DFT results

| Formula | Symmetry | System | Functional | ΔE_f [eV] |
|---|---|---|---|---|
| trigonal K3BiAs6Se12 | No. 147 | H_i⁰ center, relative to the pure elements, supercell of 44 atoms | r2SCAN | 1.50 |